First-principles data

Q: What does DFT-HSE06 give for Pt on the Cd site in ordered Mg0.75Cd0.25Te (space group P-43m, #215) (an ordered alloy)?
A: The d_min(Pt–Te), q = -2 is 2.65 Å and the off-centre displacement of the Pt atom at charge -2 is 1.39 Å.